Computed values

| Formula | Space group | Functional | Maximum local moment m_max [Bohr magnetons] | Magnetization [T] | Energy change from FM to the most stable non-FM ordering [meV per magnetic atom] |
|---|---|---|---|---|---|
| MnHfB2O6 | R-3, no. 148 | r²SCAN+U | 4.34 | 0.00 | -1 |